Simulation summary

cubic LiRhTaTl (F-43m) by sX-LDA => calculated band gap 1.1 eV
orthorhombic Cd7Cu (Cmmm) by PET-MAD-S 1.6 (machine-learned potential) => mean atomic volume 20 Å³/atom
wurtzite HgSe by sX-LDA (remark: doubtful: it includes the strain energy of another functional's geometry) => energy per atom referenced to the P63/mmc structure -114.8 meV atom⁻¹
tetragonal Ga2Pd9Ta (I4/mmm), I4/mmm-ordered, unlike-pair fraction 67% by HSEsol => D(E) averaged from about 0.4 eV below to about 0.4 eV above EF 0.271 states/eV per atom